Computed values

With PBEsol at r2SCAN's lattice, we obtain for C on O's site next to La on Zr's site in monoclinic ZrO2 (P21/c) (charge +3, at a 3-fold site of O, C1 symmetry) (remark: the structure may be metastable in r2SCAN) a mean distance from C to 2 O neighbours (for the defect's C) of 1.313 Å.